First-principles data

tetragonal NaLi3S2 in P-4m2 by MACE-MPA-0 (machine-learned potential) -> volume per atom 18 Å^3/atom
HgPb3S2Se2 in Pmm2 by HISS -> volume per atom 27 Å^3/atom
tetragonal FePtNi in I4mm, under biaxial strain of +0.8% in the (110) plane by MS1 -> volume per atom 13 Å^3/atom
Mg2La2Pd in I4/mmm by HSEsol -> volume per atom 27 Å^3/atom
Mg4Hg2TeS5 in P1 by PET-OMAD-S (machine-learned potential) -> volume per atom 25 Å^3/atom
monoclinic InGa2PAs2 in Cm by PET-OMat-S (machine-learned potential) -> volume per atom 25 Å^3/atom
monoclinic Na2TlInBr4 in P2/m by r²SCAN+SOC -> volume per atom 31 Å^3/atom
tetragonal AgAlGeSe4 in I-4 by r2SCAN -> volume per atom 25 Å^3/atom